Ag2TcF8 (C2/m)
functional: r²SCAN
average spin moment ms per Ag site including the moments it induces: 0.60 μ_B
average spin moment ms per Tc site including the moments it induces: 2.19 μ_B

CuCr3O8 (C2/m)
functional: r2SCAN+U
Curie-Weiss temperature θCW: 43 K